Ti9SnO20 in I-4 | r2SCAN meta-GGA | calculated energy band gap 2.71 eV
Ge₃Te₂Se in P-3m1 | r2SCAN+rVV10 | formation energy per atom -0.06 eV atom⁻¹
wurtsalt ZnZrN2 in P3m1 | r2SCAN+rVV10 | formation energy per atom -1.18 eV atom⁻¹
Al₈Mn₄Th in I4/mmm | r2SCAN, for the best-conducting or the mean polarisation (remark: above a zero of ε1 at 0.38 eV that is too damped to count) | energy of the lowest-lying plasmon mode for the most conducting or the mean polarization 16.46 eV
wurtzite-stannite HgCu₂SiSe₄ | HSE06 hybrid DFT | calculated direct band gap 1.08 eV | density 6.11 g/cm^3 | energy relative to the most stable decomposition products -24 meV per atom; vs lab value: density 6.248 g/cm³ (wurtz-stannite, 300 K, X-ray)
V₃Bi₂Ba₃O₁₄ in P-1 | r2SCAN meta-GGA | largest site-resolved magnetic moment 0.25 Bohr magnetons | saturation magnetisation μ_0M_s 0.00 T | E(lowest non-FM order) − E(FM) -3 meV per magnetic atom
SnLaO in P4/nmm | r2SCAN, harmonic | min. optical phonon freq. at Γ (DFT-r2SCAN, neg. if imag.) 43 1/cm | r2SCAN frequency of the highest-lying Γ phonon before the LO-TO correction 429 1/cm | minimum r2SCAN phonon frequency at cell-doubling zone-boundary points (negative if imaginary) 27 1/cm | frequency of the leading phonon instability in r²SCAN (negative, 0 if no mode is unstable) 0 1/cm | upper limit of the r2SCAN phonon spectrum 517 1/cm | avg. phonon freq. (DFT, r2SCAN) 191 1/cm
Ti₂Si in I4/mcm | DFT (PBEsol) | average volume per atom 15.1 A^3/atom
NiTeO₃ in Pnma | r2SCAN+U | density 6.63 g/cm^3 | energy relative to the most stable decomposition products 44 meV per atom
GeS₂ in P6₃mc, temperature: 300, mass of: Ge, mass: 118.7 | Boltzmann equation in r2SCAN+rVV10, with Ge's mass set to 118.7 | off-diagonal share of the phonon thermal conductivity at 300 K from r2SCAN Boltzmann transport with one atomic species assigned a different mass 1.34 % | Γ_4ph/Γ_total of heat-carrying phonons at 300 K (r2SCAN, BTE, mass of one element changed) 3.7 % | phonon mean free path at 50% cumulative lattice thermal conductivity at 300 K (BTE, r2SCAN, one element's mass changed) 56.4 nm | κph,a (300 K, r2SCAN BTE, modified mass for one atomic species) 11.39 W/(m·K) | b-direction κph at 300 K from the Peierls–Boltzmann equation at the r²SCAN level, with one element assigned a different atomic mass 11.39 W/(m·K) | phonon thermal conductivity in the c direction at 300 K from the BTE with r2SCAN force constants and one element assigned a different mass 1.72 W/(m·K)
BaTb2Te4 in Pnma | r2SCAN meta-GGA | density 6.34 g/cm^3 | energy relative to the most stable decomposition products -31 meV per atom
Fe₂P₂O₇ in P2₁/c | r2SCAN+U | formation energy per atom -2.23 eV atom⁻¹